Calculated properties

We ran DFT-HSE06 on As(O) in alpha-Al2O3 (net spin 0 μB at charge +1 and 1 μB at charge 0) and found that its mass-weighted displacement ΔQ between the charge states (+1/0) is 6.72 amu^½ Å and its largest displacement of an atom between the charge states (+1/0) is 0.69 Å. We ran RPBE on In-doped Ir Σ5 (310)[001] symmetric tilt grain boundary (fcc) (one solute atom per 0.94 nm²) (remark: the same calculation in r2SCAN missed its lab check) and found that its segregation energy from a substitutional site in bulk Ir (negative if bound) (most stable site) is -1.17 eV. We ran r2SCAN+rVV10 on AbbA–CaaC–AbbA–BaaB-stacked 4L GaSe (sites lettered from the bottom, anions in capitals) (remark: not checked against measurements) and found that its interlayer binding energy (per interface) is 15.02 meV/Å², its electrostatic potential step (vacuum above minus below) is -1.4 mV and its out-of-plane 2D polarization (positive upward) is -0.012 pC/m. When Ti(CH3)Cl3 + N2H4 → Ti(NH2NH)Cl3 + CH4 (gas-phase protonolysis) is calculated with ωB97X-D3(BJ), the activation entropy at 298 K and 1 bar (from separated reactants, singlet path) is -179.1 J/(mol K) and the zero-point contribution to the activation enthalpy (from separated reactants, singlet path) is -1.9 kJ/mol. We ran DFT-r2SCAN on an In atom (with a share of the trapped electrons; neighbours O at 2.14, 2.19, 2.24 and 2.38 Å; nearest metal Zn at 2.84 Å; 1.81 Å from the defect) at an O vacancy holding one H (charge -1; as H on metal; the missing O was bonded to 2 In and 2 Zn; nearest metals Zn at 1.8 Å, In at 1.8 Å, Zn at 2.3 Å, In at 2.3 Å and Zn at 3.3 Å) in amorphous In-Zn-O with In:Zn = 2:1 (remark: not checked against measurements; a learned potential made the glass; the structure isn't a minimum in HSE06; it may ionize in a larger cell; metals trap two of the electrons, and in HSE06 such forms are almost never as stable as charge +1; without the cell's charged background, about 0.2 eV higher per unit of positive charge; with the core hole its sign may differ) and found that its initial-state In 1s binding-energy shift (relative to its element's mean in the defect-free film) is 0.21 eV and its initial-state In 1s binding-energy shift (relative to the same atom without the defect) is 0.03 eV. We ran DD-r2SCAN on F on N's site next to Mn on Ga's site in wurtzite GaN (space group P63mc) (in its lowest form at each charge) (remark: not checked against measurements) and found that its relaxation volume (charge +2, Fermi level at the valence band top) is 7.2 Å³, its relaxation volume (charge +2, Fermi level at the conduction band bottom) is 19.2 Å³, its slope of the formation energy with tensile biaxial strain in the (001) plane (charge +2, Fermi level at the valence band top) is -277 meV/%, its slope of the formation energy with tensile strain under uniaxial stress along [100] (charge +2, Fermi level at the valence band top, minimum over orientations) is -114 meV/% and its slope of the formation energy with tensile strain under uniaxial stress along [100] (charge +2, Fermi level at the valence band top, maximum over orientations) is -83 meV/%. When a Ti atom (bonded to 1 H at 1.92 Å and 5 N at 2.04 to 2.16 Å; bonded to the added H; 1.9 Å into the electrode from the electrode's outer plane) at interstitial H (3.6 Å into the electrode from the electrode's outer plane) in a stack of TiN(001)/a-Al2O3/TiN(001) stack is calculated with DFT-r2SCAN (remark: one small model of the interface; the stack has a lower, rebuilt form), the Bader charge of Ti (ground state) is 1.75 e. We ran LDA on r2SCAN+rVV10 geometries on an isolated slab with 6 metal-atom layers built from bulk ferroelectric Pca21 Hf0.5Zr0.5O2 in the (001) orientation (polar axis c, Hf and Zr in alternate planes, 1×2 cell, with 2 × (OH⁻ added on the positive face and H⁺ added on the negative face), doped with 1 Ta for Hf and 1 N for O per 53 Å² cell, dopants in the middle layers) (remark: not checked against measurements; sensitive to the arrangement of H; its sign can depend on which middle layer the dopants took) and found that its change on doping in the vacuum-level step (polarization's positive face minus polarization's negative face) is -0.05 eV.